{"formula": "tetragonal VSn", "sg": "I4/mmm", "xc": "r2SCAN meta-GGA", "states at Fermi level with spin-orbit coupling [per eV per atom]": 0.55}
{"formula": "C16H12N2O6Zn", "sg": "P-1", "xc": "r2SCAN+rVV10 shifted to the HSE06 gap", "refractive index at long wavelengths": 1.80, "electronic permittivity": 3.25, "refractive index at 589 nm": 1.87, "birefringence at long wavelengths": 0.359, "birefringence at 589 nm": 0.428, "Abbe number": 16}
{"formula": "monoclinic Hf₈MnPt₂", "sg": "C2/m", "xc": "r2SCAN meta-GGA", "states at Fermi level with spin-orbit coupling [per eV per atom]": 0.38, "cohesive energy with spin-orbit coupling [eV/atom]": 6.01}
{"formula": "hexagonal Au₁₀In₃", "sg": "P6₃/m", "xc": "r2SCAN meta-GGA", "bulk modulus [GPa]": 132}
{"formula": "tetragonal Rb₆Mn₂CrCl₁₂", "sg": "I4/mmm", "xc": "r2SCAN+U+rVV10", "electrons per atom (filled shells, Cl 3p)": 5.7, "band centre from the Fermi level (filled shells, Cl 3p) [eV]": -4.57}
{"formula": "cubic Ca₃Co₄Ge₄", "sg": "I4̄3m", "xc": "r2SCAN meta-GGA", "nearest neighbours (Co–Ge) [Å]": 2.29, "nearest neighbours (Ca–Ge) [Å]": 2.98}
{"formula": "triclinic Ag₂SnAsS₄", "sg": "P1", "xc": "r2SCAN meta-GGA", "field gradient Vzz (Sn) [×10²¹ V/m²]": -7.94, "field gradient's asymmetry (Sn)": 0.48, "field gradient Vzz (As) [×10²¹ V/m²]": -13.0, "field gradient's asymmetry (As)": 0.16, "quadrupole coupling size (As) [MHz]": 97.9, "highest NQR line (As) [MHz]": 49.2}
{"formula": "monoclinic tantalum(V) fluoride", "sg": "C2/c", "xc": "r2SCAN+rVV10", "mean Bader basin volume (Ta) [Å³]": 8.8, "mean Bader basin volume (F) [Å³]": 14.3}
{"formula": "triclinic CsHg₂MnI₈", "sg": "P1̄", "xc": "r2SCAN+U+rVV10", "nearest neighbours (Hg–I) [Å]": 2.71, "nearest neighbours (Mn–I) [Å]": 2.83, "nearest neighbours (Cs–I) [Å]": 3.83}
{"formula": "Ba2Hg", "sg": "I4/mmm", "xc": "r2SCAN+rVV10", "bulk modulus [GPa]": 18}
{"formula": "orthorhombic LiSr₂BiS₄", "sg": "Imma", "xc": "r2SCAN shifted to the HSE06 gap + SOC", "refractive index at long wavelengths": 2.59, "electronic permittivity": 6.71, "refractive index at 589 nm": 2.99, "birefringence at long wavelengths": 0.135, "birefringence at 589 nm": 0.316, "onset of direct absorption at 1 per μm [eV]": 2.19}
{"formula": "cubic TaCr₄Al", "sg": "F4̄3m", "xc": "r2SCAN meta-GGA", "energy of formation [eV/atom]": 0.1}